Computed values

## P-43m Cu3VSe4(110) on Amm2 KNbO3(010)
r2SCAN+rVV10 results
work of separation: 0.66 J/m²
interface dipole: 1.47 eV

## AlP (100) (F-43m)/Pb2ZrTiO6 (100) (I4mm) [perovskite (110)] interface
r2SCAN+rVV10 results
work of separation: 1.90 J/m²
interface dipole: 2.21 eV

## I-42d MgGeP2(101) on I-42d AgAlS2(101), fit 2
r2SCAN+rVV10 results
work of separation: 1.06 J/m²
interface dipole: -0.89 eV

## C (110) (Fd-3m)/ZrS3 (001) (P2_1/m) interface
r2SCAN+rVV10 results
work of separation: 0.60 J/m²
interface dipole: -0.01 eV

## CrO2 (100) (P4_2/mnm)/TaP (001) (I4_1md) interface
r2SCAN+rVV10 results
remark: the work of separation and contact potential missed their lab checks
work of separation: 2.88 J/m²

## Ba2ZrO4 (001) (I4/mmm)/CaPtO3 (010) (Cmcm) interface
r2SCAN+rVV10 results
work of separation: 0.84 J/m²
interface dipole: 1.39 eV

## Pt2Ge3 (100) (Pnma)/ScAlN2 (100) (Pmc2_1) [wurtzite (11-20)] interface
r2SCAN+rVV10 results
remark: this method failed a lab check: work of separation
work of separation: 1.67 J/m²

## CuZn (110) in contact with Mo2C (101) (ζ-Fe2N type)
r2SCAN+rVV10 results
work of separation: 2.86 J/m²
work of adhesion (at most twice the metal's surface energy): 2.86 J/m²
contact angle: 39 degrees

## Ca3SnO (100) (Pm-3m)/SiO2 (001) (I-42d) interface
r2SCAN+rVV10 results
work of separation: 1.53 J/m²
interface dipole: -0.92 eV

## Ta3N5 (110) (Cmcm)/BaTiSi3O9 (11-20) (P-6c2) interface
r2SCAN+rVV10 results
work of separation: 1.35 J/m²
interface dipole: -0.35 eV

## Si (100) (Fd-3m)/Ba2BiSbO6 (01-12) (R-3) interface
r2SCAN+rVV10 results
work of separation: 2.21 J/m²
interface dipole: 1.22 eV

## Sc4C3 (110) (I-43d)/Li2Se (110) (Fm-3m) interface
r2SCAN+rVV10 results
work of separation: 1.49 J/m²